Task: estimate the MACE-MPA-0 (machine-learned potential) result for orthorhombic CuCd2BaO4 (Amm2, #38).
Answer: highest zone-center phonon frequency of the computed cell 570.7 1/cm

Task: estimate the SG4 result for monoclinic GaIn3AsPSb2 (Cm, #8).
Answer: highest zone-center phonon frequency of the computed cell 330.4 1/cm

Q: What does r2SCAN give for ScGaN2 (P1)?
A: The highest zone-center phonon frequency of the computed cell is 653.2 1/cm and the energy relative to the composition-weighted average of GaN and ScN in their F-43m forms is 68.75 meV atom⁻¹.

Q: What does PET-OMat-S (machine-learned potential) give for cubic BiRhNb (F-43m, #216)?
A: The highest zone-center phonon frequency of the computed cell is 180.1 1/cm.

Task: estimate the r²SCAN+D3(BJ) result for triclinic AuAgN4Te2 (P-1, #2).
Answer: highest zone-center phonon frequency of the computed cell 2401 1/cm

Task: estimate the LDA result for cubic TaAlCaSrO6 (F-43m, #216).
Answer: highest zone-center phonon frequency of the computed cell 915.0 1/cm

Task: estimate the PET-MAD-S 1.6 (machine-learned potential) result for rhombohedral LaCaPS (R3m, #160).
Answer: highest zone-center phonon frequency of the computed cell 266.9 1/cm

Task: estimate the PET-OMat-S+D3(BJ) (machine-learned potential) result for monoclinic AsTeCl (C2/m, #12).
Answer: highest zone-center phonon frequency of the computed cell 240.2 1/cm

Q: What does PBEsol give for rhombohedral PbCaAg2Br6 (R3, #146)?
A: The highest zone-center phonon frequency of the computed cell is 177.4 1/cm.

Task: estimate the optPBE-vdW result for rhombohedral AlRuCl6 (R-3m, #166) (+2% uniaxial strain along [0001]) (remark: not the ground state).
Answer: highest zone-center phonon frequency of the computed cell 374.1 1/cm, highest spin moment of any atom 0.778 μB, strain energy per atom 2.110 meV atom⁻¹ and uniaxial stress σ (positive in tension) 1.279 GPa

Task: estimate the SevenNet-l3i5 (machine-learned potential) result for ZrIr2Ga (I4/mmm).
Answer: highest zone-center phonon frequency of the computed cell 244.9 1/cm

Task: estimate the SevenNet-0+D3(BJ) (machine-learned potential) result for tetragonal LuSF (P4/nmm, #129).
Answer: highest zone-center phonon frequency of the computed cell 371.4 1/cm

Q: What does r2SCAN give for orthorhombic ordered Al0.25In0.75O (Amm2, #38)?
A: The highest zone-center phonon frequency of the computed cell is 655.1 1/cm and the energy relative to the composition-weighted average of InO and AlO in their I4/mmm forms is -20.86 meV atom⁻¹.

Task: estimate the r2SCAN result for KRbAg2O4 (Amm2).
Answer: highest zone-center phonon frequency of the computed cell 595.4 1/cm and energy relative to the composition-weighted average of RbAgO2 and KAgO2 in their Cmcm forms 5.970 meV atom⁻¹

Task: estimate the HSE06 result for monoclinic ZnMg3CdSTe4 (Cm, #8).
Answer: highest zone-center phonon frequency of the computed cell 340.0 1/cm and energy relative to the composition-weighted average of CdZn4STe4 and CdMg4STe4 in their Imm2 forms -1.187 meV atom⁻¹

Q: What does r²SCAN+rVV10 give for monoclinic PbIn4Ge3Te4 (Cm, #8)?
A: The highest zone-center phonon frequency of the computed cell is 250.5 1/cm and the energy relative to the composition-weighted average of InGeTe and InPbTe in their R-3m forms is -2.661 meV atom⁻¹.

Q: What does SevenNet-l3i5 (machine-learned potential) give for orthorhombic Ru5Ti (Amm2, #38)?
A: The highest zone-center phonon frequency of the computed cell is 252.5 1/cm.

Task: estimate the PBEsol result for monoclinic ordered Ba0.125Sr0.875Sn2 (Pm, #6).
Answer: highest zone-center phonon frequency of the computed cell 172.8 1/cm and energy relative to the composition-weighted average of BaSn2 and SrSn2 in their Pnma forms 5.767 meV atom⁻¹

Task: estimate the PET-OMat-S (machine-learned potential) result for RuPdSi (P4/nmm) (remark: doubtful: it relaxed to a cell whose proportions differ from the given one's by over 8%).
Answer: highest zone-center phonon frequency of the computed cell 422.9 1/cm

Task: estimate the r²SCAN+D3(BJ) result for trigonal K4SeSO6 (P3m1, #156).
Answer: highest zone-center phonon frequency of the computed cell 969.5 1/cm

Q: What does PET-OMat-S (machine-learned potential) give for tetragonal PtNiCr2N (P4/mmm, #123)?
A: The highest zone-center phonon frequency of the computed cell is 610.1 1/cm.

Task: estimate the r²SCAN+D3(BJ) result for orthorhombic Y2MgO4 (Cmcm, #63).
Answer: highest zone-center phonon frequency of the computed cell 597.5 1/cm

Task: estimate the PET-OMat-S (machine-learned potential) result for monoclinic AuSr4 (P2/m, #10).
Answer: highest zone-center phonon frequency of the computed cell 112.0 1/cm

Task: estimate the r2SCAN result for orthorhombic InPO4 (Cmmm, #65).
Answer: highest zone-center phonon frequency of the computed cell 876.7 1/cm

Q: What does r2SCAN give for monoclinic ordered Mg0.5Cd0.5S (Pm, #6)?
A: The highest zone-center phonon frequency of the computed cell is 401.6 1/cm.

Task: estimate the PBEsol result for monoclinic Al5NAs2PSb (Cm, #8).
Answer: highest zone-center phonon frequency of the computed cell 656.9 1/cm and energy relative to the composition-weighted average of Al5NAs3Sb and Al5NP3Sb in their Cm forms -1.603 meV atom⁻¹

Task: estimate the HSE06 result for triclinic Al2CuLiSeTe3 (P1, #1).
Answer: highest zone-center phonon frequency of the computed cell 361.0 1/cm and energy relative to the composition-weighted average of Cu2Al2SeTe3 and Li2Al2SeTe3 in their C2 forms 5.436 meV atom⁻¹

Q: What does B3LYP give for monoclinic InSc2Y3N6 (P2/m, #10)?
A: The highest zone-center phonon frequency of the computed cell is 636.0 1/cm and the energy relative to the composition-weighted average of Sc5InN6 and Y5InN6 in their P2/m forms is 58.90 meV atom⁻¹.

Q: What does HSE06 give for monoclinic Ca2Cs4TeS3 (Cm, #8)?
A: The highest zone-center phonon frequency of the computed cell is 294.8 1/cm and the energy relative to the composition-weighted average of Cs2CaTe2 and Cs2CaS2 in their Ibam forms is 4.763 meV atom⁻¹.

Q: What does SevenNet-0 (machine-learned potential) give for tetragonal GaAlAgKS4 (I-4, #82)?
A: The highest zone-center phonon frequency of the computed cell is 403.8 1/cm and the energy relative to the composition-weighted average of KAgGa2S4 and KAgAl2S4 in their I-42m forms is 1.284 meV atom⁻¹.

Q: What does HSE06 give for CsRbNa2Ti2O6 (Amm2)?
A: The highest zone-center phonon frequency of the computed cell is 824.5 1/cm.

Q: What does HSE06 give for monoclinic CdCu2SiSTe2Se (Cm, #8)?
A: The highest zone-center phonon frequency of the computed cell is 455.0 1/cm and the energy relative to the composition-weighted average of Cu2CdSiSTe3 and Cu2CdSiSSe3 in their Cm forms is 16.72 meV atom⁻¹.